Computed values

Within hybrid DFT (HSE06), the Nb_Al defect in ordered Ga₀.₂₅Al₀.₇₅P (space group #215) (atomically ordered alloy) (remark: less sure for a partly filled d or f shell; a charge may not be stable) is found to have a transition level above valence band (+2/+1) of 0.26 eV and a transition level below conduction band (+2/+1) of 2.05 eV.
a monolayer of NbOI₂-structured NbOClBr with its Cl above and its Br below (without the polar distortion, at its own equilibrium lattice) was studied in r²SCAN+rVV10 (remark: not checked against measurements), where its energy relative to the polar form equals 16.09 meV per 8-atom cell.
Within ωB97M-V//ωB97X-D3(BJ), the gas-phase protolysis ScCp2Cl + CH3OH → Sc(CH3O)CpCl + CpH (remark: this method missed its lab check on activation energies; the saddle lies below the separated products) is found to have an activation enthalpy at 298 K (from separated reactants, singlet path) of 29.5 kJ/mol.
a free-standing (111) film of 3 cation layers cut from polar orthorhombic (Pca21) HfO2 (polar axis c, with 4 × (O replaced by 2 F) on each face per 45 Å² cell) was studied in PBEsol on r²SCAN+rVV10 geometries (remark: not checked against measurements; it may have no barrier to the lower form; only metastable), where its vacuum level at the polarization's positive face minus that at its negative face equals -0.59 eV.